Calculated properties

When Cu2ZnSiS4(010) [Pmn2_1] with a PaN(111) [Fm-3m] overlayer is calculated with r2SCAN+rVV10, the shortest distance across is 2.69 Å and the interface dipole is -0.933 eV.
When SnO2(100) [P4_2/mnm] with a Ca3SnO(100) [Pm-3m] overlayer is calculated with r2SCAN+rVV10, the work of separation is 1.32 J/m², the shortest distance across is 2.24 Å and the interface dipole is -3.53 eV.
We ran r2SCAN with HSE06 band edges on AlGaSb2(001) with a CoSi overlayer (remark: this method failed a lab check: a barrier's change between two contacts on one III–V crystal; this method failed a lab check: a barrier's change between two nitrides or other such compounds on Si or Ge) and found that its electron barrier is 0.509 eV and its hole barrier is 0.339 eV.
We ran r2SCAN+rVV10 on Y2C(0001) [R-3m] with an Ac(111) [Fm-3m] overlayer and found that its work of separation is 1.56 J/m², its shortest distance across is 3.76 Å and its contact potential is -0.906 eV.
We ran r2SCAN+rVV10 on Fm-3m Co(110) on R-3m SrZrN2(10-14), fit 2 and found that its shortest distance across is 1.89 Å and its interface dipole is 2.45 eV.
We ran DFT-LDA on LiCu2Sn [P63/mmc] (compare: mixture) and found that its calculated band gap in LDA is 0.00 eV.
When Fm-3m Pt(111) on Pnma SrCaSn(100), fit 2 is calculated with r2SCAN+rVV10 (remark: this method failed a lab check: work of separation), the work of separation is 2.06 J/m².
We ran r2SCAN+rVV10 on Lu2Sn2O7(110) [Fd-3m] with a Re(0001) [P6_3/mmc] overlayer and found that its shortest distance across is 2.07 Å and its interface dipole is 1.34 eV.
We ran r2SCAN+rVV10 on AlGaN2(100) [Pmc2_1] [wurtzite (11-20)] with a HfO2(110) [Fm-3m] overlayer, lattice match 2 and found that its work of separation is 2.16 J/m², its shortest distance across is 1.78 Å and its interface dipole is -1.62 eV.
We ran r2SCAN+rVV10 on Sr3P2O8(01-12) [R-3m] with a TbHg(110) [Pm-3m] overlayer, lattice match 2 (remark: this method failed a lab check: work of separation) and found that its work of separation is 1.62 J/m².
When Fd-3m YRh2(100) on Fm-3m Cs2PtCl6(100), fit 2 is calculated with r2SCAN+rVV10, the shortest distance across is 2.42 Å and the interface dipole is 0.271 eV.
We ran r2SCAN+rVV10 on KI(100) [Fm-3m] with an YPtSb(110) [F-43m] overlayer and found that its work of separation is 0.467 J/m², its shortest distance across is 3.12 Å and its interface dipole is 1.29 eV.